Calculated properties

Substitutional Ga on the Sn site (Ga_Sn) (site 3 of 3) in NbSn₃S₇Se (#156) (site fraction 1/9) was studied in PET-OMAD-S (machine-learned potential) (remark: doubtful: it includes the strain energy of another functional's geometry), where its substitution energy equals 0.62 eV.
Ge substituting for Si (next to 4 Ni, 2 Rh and 4 Si) in RhNiSi2 (P4mm) (1 in 16) was studied in r²SCAN+rVV10, where its substitution energy equals 0.59 eV.
Substitutional S on the N site (S_N) (site 2 of 4) in Hf₃Zr₅N₈ (#2) (site fraction 1/16) was studied in r2SCAN (remark: doubtful), where its substitution energy equals 2.43 eV.
Substitutional Hf on the Al site (Hf_Al) in orthorhombic perovskite scandium aluminate (site fraction 1/8) was studied in r2SCAN, where its substitution energy equals 2.08 eV.
Within LDA, substitutional Bi on the In site (Bi_In) in h-yttrium indium oxide (site fraction 1/6) (remark: doubtful: it includes the strain energy of another functional's geometry) is found to have a substitution energy of 2.23 eV.
Substitutional Ge on the Mg site (Ge_Mg) (6-fold site) in Mg₃Nb₆O₁₁ (#164) (site fraction 1/6) was studied in r²SCAN+rVV10, where its substitution energy equals 5.26 eV.
Within LDA, substitutional Pb on the Mg site (Pb_Mg) in MgSc₃Au₂ (#26) (site fraction 1/4) (remark: doubtful: it includes the strain energy of another functional's geometry) is found to have a substitution energy of 0.04 eV.
Within PBEsol, substitutional Fe on the Al site (Fe_Al) (next to 3 C) in Al₆C₃N₂ (#166) (site fraction 1/24) (remark: doubtful) is found to have a substitution energy of 2.05 eV.